We ran r2SCAN on one impact of a neutral 25 eV Ar atom on reconstructed, unterminated monoclinic HfO2 (001) (incidence along the normal, b = 1.72 Å to O at the top and b = 0.10 Å to Hf at depth 0.9 Å below the top, aimed 0.1 Å from the highest Hf atom, slab at 0 K, when the force on the projectile is greatest) (remark: not checked against measurements; one trajectory, not a mean) and found that its potential energy (relative to the slab at rest and the projectile far away) is 20.30 eV.
We ran r2SCAN on r2SCAN+rVV10 geometries on a surface O atom (bonded to H and Si, and to Y of the adsorbate; donating an H bond to O; level with the adsorbate-free surface's top heavy atom) beside the adsorbed product of the step O-Y(MeCp)2* + O3 → O-Y(MeCp)(MeCpO3)* (earlier: Y(MeCp)3 binds at O-H and loses MeCp as MeCpH) on α-cristobalite SiO2(101) surface with 4.9 single silanol groups per nm² (at a coverage of 0.61/nm²) (remark: the product may have lower forms) and found that its Bader charge of O (ground state) is -1.48 e and its Bader charge of O (with the core hole, counting its charge) is -1.05 e.
When initially unpassivated 4H-SiC(11-20) with 7.5 nm⁻² adsorbed I (1.07 nm^2 surface supercell) is calculated with r2SCAN+rVV10, the mean Bader charge (added I bonded to 1 Si) is -0.50 e and the mean I-Si bond length (added I bonded to 1 Si) is 2.635 Å.
We ran HISS on an indium dangling bond with two P neighbours and one O neighbour plus an added Cl atom, near a HfO2/InP(001) (In-terminated) interface (in InP, 1.0 Å from the lower cation-terminated InP(001)/HfO2 interface (no. 2)) (remark: one site in one model; the site was built around H, so may be tight; a lower structure may be missing; the passivant also bonds to other atoms; not checked against measurements) and found that its passivation reaction energy (negative if exothermic) exchanging atoms with Cl2 molecules (Fermi level at mid-gap of InP) is -1.11 eV and its passivation reaction energy (negative if exothermic) from HCl, releasing 1/2 H2 (Fermi level at mid-gap of InP) is -0.09 eV.
When the band of the Ru-O stretch of O bonded to C and Ru (2 modes per cell) at the reacting site after the step W(CO)6 → W(CO)5* + CO* on clean Ru(0001) (supercell cross-section 1.0 nm²) is calculated with r2SCAN+rVV10 (remark: such values missed their lab check in r2SCAN+rVV10; the product may have lower forms), the harmonic wavenumber (intensity-weighted mean) is 321 cm-1.
When a Sn–Li defect pair (SnGa–LiGa) in β-Ga2O3 (C2/m) (charge -1, on the Ga site with 6 O at 1.94 to 2.07 Å, atom: O with 1 Ga at 1.80 Å, 1 Sn at 1.97 Å and 1 Li at 2.07 Å, 2.0 Å from the defect) is calculated with r2SCAN ΔSCF (remark: such values missed their lab check), the core-level O 1s binding-energy shift (relative to the same site in the perfect crystal) is -0.78 eV, the core-level O 1s binding-energy shift (relative to the mean over O's sites in the perfect crystal) is -1.01 eV, the initial-state part of the O 1s shift (relative to the same site in the perfect crystal) is -0.78 eV and the final-state (screening) part of the O 1s shift (relative to the same site in the perfect crystal) is 0.00 eV.
We ran r2SCAN+rVV10 on Na-substituted perovskite KTaO3 (1 Na on K sites per 8 formula units) (stress-free, space group Pm-3m) (remark: not checked against measurements) and found that its effective coordination number of Na is 12.0, its largest displacement of Na from its ideal site is 0.00 Å, its mean bond length of Ta is 1.988 Å, its shortest bond of Ta is 1.984 Å, its effective coordination number of Ta is 6 and its largest displacement of Ta from its ideal site is 0.01 Å.
When an O atom (neighbours Zn at 1.88 Å (which has 3 O), Zn at 1.88 Å (3 O), Zn at 1.99 Å (3 O), In at 2.28 Å (5 O); 2.93 Å from the defect) at an O vacancy holding one H (charge +1; as H on metal; the missing O was bonded to 1 Ga and 2 Zn; nearest metals Ga at 1.9 Å, Zn at 1.9 Å, Zn at 2.5 Å, Ga at 3.3 Å and Zn at 3.4 Å) in amorphous In-Ga-Zn oxide (In:Ga:Zn = 1:1:2) is calculated with r2SCAN (remark: not checked against measurements; a learned potential made the glass; without the cell's charged background, about 0.2 eV higher per unit of positive charge; with the core hole its sign may differ), the initial-state O 1s binding-energy shift (relative to its element's mean in the defect-free film) is 0.77 eV and the initial-state O 1s binding-energy shift (relative to the same atom without the defect) is 0.85 eV.